Calculated properties

[HSE06] Mg7Zn in P-6m2, +1% uniaxial strain along [1-100], other dimensions held (remark: doubtful): density of states N(E) averaged over approximately EF ± 0.2 eV = 0.325 states/eV per atom
[PBEsol] intermetallic TaRu₂In in No. 225 (remark: doubtful: the average over energy may be far from the value at the Fermi level itself, and can even change the other way): density of states N(E) averaged over approximately EF ± 0.2 eV = 0.162 states/eV per atom
[r2SCAN+rVV10] CuGeS₃ in No. 11: density of states N(E) averaged over approximately EF ± 0.2 eV = 0.274 states/eV per atom
[r²SCAN] intermetallic MnAu₅ in No. 65: density of states N(E) averaged over approximately EF ± 0.2 eV = 0.335 states/eV per atom, degree of spin polarisation around EF = -18.39 %, Voigt–Reuss–Hill shear modulus = 22.37 GPa, E_Hill = 63.78 GPa, maximum local spin moment = 4.450 μB, ν (Hill average) = 0.425
[OFR2] intermetallic Ti₂Au₂Al₃Ga in No. 69: density of states N(E) averaged over approximately EF ± 0.2 eV = 0.491 states/eV per atom
[vdW-DF-cx] intermetallic MnCo₄Ni in No. 10: density of states N(E) averaged over approximately EF ± 0.2 eV = 1.129 states/eV per atom, degree of spin polarisation around EF = -39.34 %, maximum local spin moment = 2.875 μB
[rSCAN] intermetallic Pd₇Au in No. 225: density of states N(E) averaged over approximately EF ± 0.2 eV = 1.767 states/eV per atom
[N12] intermetallic Mo₂Ir in No. 63: density of states N(E) averaged over approximately EF ± 0.2 eV = 0.897 states/eV per atom